Calculated properties

formula & space group & case & theory & result \\
\hline
tetragonal Ag$_3$Zr & P4/nmm, tetragonal & - & r2SCAN meta-GGA & ρ 9.174 g/cm³; mean nearest-neighbour distance 2.919 Å; a 3.020 Å; c lattice constant 16.46 Å; mean bond length between the Zr site and its 12 nearest neighbours 3.078 Å \\
monoclinic ordered Zr$_{0.6}$Ti$_{0.4}$Se$_2$ & C2/m, monoclinic & - & r2SCAN+D3(BJ) & ρ 5.312 g/cm³; mean nearest-neighbour distance 2.609 Å; a 13.84 Å; cell length b 3.699 Å; c lattice constant 14.17 Å; cell angle beta (conventional cell) 91.98 degrees \\
cubic Cs$_3$F$_6$Rh & Fm$\bar{3}$m, cubic & - & HSE06 hybrid DFT & ρ 4.688 g/cm³; mean nearest-neighbour distance 2.347 Å; a 9.555 Å; shortest Rh nearest-neighbor distance 1.982 Å \\
tetragonal Co$_4$RuSi$_5$ & P4/m, tetragonal & - & DFT (PBEsol) & ρ 7.318 g/cm³; mean nearest-neighbour distance 2.368 Å; a 6.266 Å; c lattice constant 2.758 Å; mean bond length between the Ru site and its 14 nearest neighbours 2.612 Å \\
Mg2Y3Al & P-3m1 & - & r2SCAN meta-GGA & ρ 3.650 g/cm³; mean nearest-neighbour distance 3.207 Å; a 5.273 Å; c lattice constant 6.468 Å; mean bond length between the Al site and its 8 nearest neighbours 3.216 Å \\
tetragonal La$_3$Mg$_4$Tb & P4/mmm, tetragonal & - & DFT (PBEsol) & ρ 4.808 g/cm³; mean nearest-neighbour distance 3.339 Å; a 3.868 Å; mean bond length between the Tb site and its 8 nearest neighbours 3.272 Å \\
monoclinic Mg$_5$S$_2$SeTe$_2$ & C2/m, monoclinic & - & r2SCAN meta-GGA & ρ 3.994 g/cm³; mean nearest-neighbour distance 2.659 Å; a 13.05 Å; cell length b 3.929 Å; c lattice constant 9.689 Å; cell angle beta (conventional cell) 119.6 degrees \\
orthorhombic Mo$_2$U & Cmcm, orthorhombic & - & r2SCAN meta-GGA & ρ 12.98 g/cm³; mean nearest-neighbour distance 2.665 Å; a 6.065 Å; cell length b 8.925 Å; c lattice constant 8.126 Å; d$_{avg}$ (Mo site to first-shell neighbours) 2.831 Å \\
tetragonal IrSc$_3$Zn$_2$ & I4/mmm, tetragonal & I4/mmm chemical order, 56% hetero-pairs & r2SCAN meta-GGA & ρ 7.139 g/cm³; mean nearest-neighbour distance 2.820 Å; a 4.648 Å; c lattice constant 19.72 Å \\
tetragonal AlNb$_4$Ru$_5$ & P4/mmm, tetragonal & - & r2SCAN meta-GGA & ρ 9.796 g/cm³; mean nearest-neighbour distance 2.693 Å; a 3.079 Å; c lattice constant 16.16 Å; mean bond length between the Nb site and its 12 nearest neighbours 2.846 Å \\
rhombohedral MgPb$_2$Se$_5$Sn$_2$ & R3m, rhombohedral & - & r2SCAN meta-GGA & ρ 6.620 g/cm³; mean nearest-neighbour distance 2.958 Å; a 4.222 Å; c lattice constant 52.22 Å; mean bond length between the Se site and its 6 nearest neighbours 2.998 Å \\
NaInAs & P-1 & - & DFT (PBEsol) & ρ 4.760 g/cm³; mean nearest-neighbour distance 2.809 Å; a 4.124 Å; cell length b 5.808 Å; c lattice constant 7.106 Å; d$_{avg}$ (As site to first-shell neighbours) 2.987 Å \\